Formula; Case; Functional; Remark; Result
reaction Mo(C6H6)2* → Mo(cyclo[CCHCHCHCHCH])(C6H6)* + H* on Mo(110) precovered with 4.6 O per nm²; lateral cell area: 1.75 nm²; harmonic transition-state theory on r2SCAN+rVV10//rev-vdW-DF2; "the same calculation in rev-vdW-DF2 missed its lab check on clean surfaces' barriers; any barrier to entering the layer is left out; may be too fast, as any rise to the separated fragments isn't counted"; log10 of the probability of reaction per impinging gas molecule at 300 °C, provided the layer does not block it 0.0
the reaction SiI2* → SiI* + I* on Si-terminated NbSi2(10-12); -; harmonic transition-state theory on optB88-vdW//rev-vdW-DF2; the same calculation in rev-vdW-DF2 missed its lab check on barriers; log10 of the reaction probability per incident gas molecule at 300 °C 0.0
the reaction Cu(hfac)2* → Cu(CF3C(O)CC(CF3)O)(hfac)* + H* on Al-terminated θ-CuAl2(001) precovered with 3.8 C2H5 per nm²; 1.83 nm² cell, hfac: hexafluoroacetylacetonate; harmonic transition-state theory on r2SCAN+rVV10//rev-vdW-DF2; "the same calculation in rev-vdW-DF2 missed its lab check on clean surfaces' barriers; the barrier may be too high, as the path starts above the reactants' lowest state; the layer rearranges into a higher form than its reference, and a lower one may exist; may be too fast, as any rise to the separated fragments isn't counted"; log10 of the probability of reaction per impinging gas molecule at 300 °C, provided the layer does not block it 0.0
elementary step HCOOH* → HCOO* + H* on CH3C-covered Rh(111) with 4.0 preadsorbed CH3C per nm²; lateral cell area: 1.01 nm²; harmonic transition-state theory on r2SCAN+rVV10//rev-vdW-DF2; "the same calculation in rev-vdW-DF2 missed its lab check on clean surfaces' barriers; any barrier to entering the layer is left out; the slab's lower magnetic state isn't used"; log10 of the probability of reaction per impinging gas molecule at 300 °C, provided the layer does not block it 0.0
the reaction Ru(cymene)(chd)* → Ru(chd)* + cymene* on Ru(0001) precovered with 10.1 H per nm²; 1.59 nm² cell, chd: 1,3-cyclohexadiene, cymene: p-cymene; harmonic transition-state theory on RPBE//rev-vdW-DF2; "the search may have missed a lower arrangement of the layer; the path may rise further; any barrier to entering the layer is left out; only an estimate, as no saddle converged; may be too fast, as any rise to the separated fragments isn't counted"; log10 of the probability of reaction per impinging gas molecule at 300 °C, provided the layer does not block it -26.8
reaction TiCl4* → TiCl3* + Cl* on Si-terminated C54-TiSi2(111) precovered with 5.9 Cl per nm²; lateral cell area: 1.36 nm²; harmonic transition-state theory on rev-vdW-DF2; "this method missed its lab check on clean surfaces' barriers; the surface itself rearranges; may be too fast, as any rise to the separated fragments isn't counted"; log10 of the probability of reaction per impinging gas molecule at 300 °C, provided the layer does not block it -4.4
elementary reaction SiH2I2* → SiHI2* + H* on Si-terminated MoSi2(112) (tetragonal phase) at a preadsorbed Si coverage of 16.9 nm⁻²; lateral cell area: 1.24 nm²; harmonic transition-state theory on r2SCAN+rVV10//rev-vdW-DF2; "the same calculation in rev-vdW-DF2 missed its lab check on clean surfaces' barriers; the layer has a lower arrangement that the search missed; the surface itself rearranges; counts from the reactant's rearranged layer; a lower path, on which other bonds change too, may exist"; log10 of the reaction probability per incident gas molecule at 300 °C -1.4
NH3* → NH2* + H* on EtCp-precovered Ir(111) (1.9 EtCp/nm²); lateral cell area: 1.61 nm²; harmonic transition-state theory on RPBE//rev-vdW-DF2; any barrier to entering the layer is left out; log10 of the probability of reaction per impinging gas molecule at 300 °C, provided the layer does not block it -12.7
the reaction AlH2(N(CH3)2)* → AlH(N(CH3)2)* + H* on Al/Ir-terminated IrAl(110); -; harmonic transition-state theory on rev-vdW-DF2; this method missed its lab check on barriers; log10 of the reaction probability per incident gas molecule at 300 °C 0.0